Computed values

DFT-r2SCAN predicts that a neutral La vacancy in KLaGeS4 (P21) (28-atom cell, from the pure elements) has an E_f of 9.21 eV. DFT-r2SCAN gives CoAuSn4(101) (P4/mmm, tetragonal) (11.1 Å film) an electronic DOS in a window of about ±0.2 eV centered on the Fermi energy of 0.467 states/eV per atom. DFT-r2SCAN gives Ba3Ag2Sn2(010) (C2/m, monoclinic) (4.9 Å film) a surface energy γ of 0.61 J/m^2. PET-MAD-S 1.6 (machine-learned potential) gives the S_{Sn} defect in cubic antiperovskite Ca3SnO (1 in 7) a ΔE_sub of -0.49 eV. vdW-DF3-opt2 gives the N_{B} defect in CaPt3B (P-6m2, hexagonal) (1 in 6) (remark: doubtful: it includes the strain energy of another functional's geometry) a ΔE_sub of 4.11 eV. DFT-r2SCAN gives N substituting for O (site 3 of 3) in Sc6O5 (C2/m) (1 in 15) a lattice parameter a of 5.473 Å, a unit-cell edge length b of 9.452 Å, a cell parameter along the c axis of 5.469 Å, an average distance from the dopant site to its 6 nearest neighbors of 2.193 Å and a relative change in volume per atom of 0.287 %. MS1 gives the (110) surface of CsBr2 (I4/mmm) (10.3 Å film) (remark: doubtful: it includes the strain energy of another functional's geometry) a surface energy γ of 0.07 J/m^2. r2SCAN+D3(BJ)+SOC gives VPtSe3Te (Pm) a net magnetization of 0.17 Bohr magnetons per atom. r2SCAN+SOC predicts that a neutral C interstitial in HfTi2Ge2 (P4/mbm) (30-atom cell) has an electronic DOS in a window of about ±0.4 eV centered on the Fermi energy of 0.587 states/eV per atom. DFT-r2SCAN predicts that the Al_{Cd} defect in Cd2Sn2AsSb3 (C2, monoclinic) (1 in 8) (remark: doubtful) has a ΔE_sub of 0.18 eV. r2SCAN+SOC predicts that the Ta_{Zr} defect in ZrPd2Cu (Pmmn, orthorhombic) (1 in 8) has an electronic DOS in a window of about ±0.4 eV centered on the Fermi energy of 0.406 states/eV per atom. BEEF-vdW gives CsVCl6 (F-43m, cubic) (remark: doubtful) a m_h* (harmonic average over directions) of 3.082 m_0. WC gives the Nb_{V} defect in ScAgV2O7 (C2, monoclinic) (1 in 6) (remark: doubtful: it includes the strain energy of another functional's geometry) a ΔE_sub of -0.45 eV. DFT-r2SCAN gives SrAu2SnSe4(010) (I222, orthorhombic) (7.9 Å film) a ⟨d_NN⟩ of 2.540 Å, a vertical distance between the film's topmost and bottommost nuclei of 7.239 Å and a shortest nearest-neighbor distance of 2.437 Å. DFT-HSE06 predicts that GaAl4PAs4 (Cm, monoclinic) has a calculated maximum gap around the Fermi energy of 2.078 eV and a calculated HOMO-LUMO energy gap ΔE_HL of 2.078 eV. DFT (LDA) gives the (100) surface of WCo2Pt (I-4m2) (7.3 Å film) an electronic DOS in a window of about ±0.2 eV centered on the Fermi energy of 1.369 states/eV per atom, a near-E_F spin polarization of -33.61 % and a largest local spin magnetic moment μ_spin of 1.453 Bohr magnetons.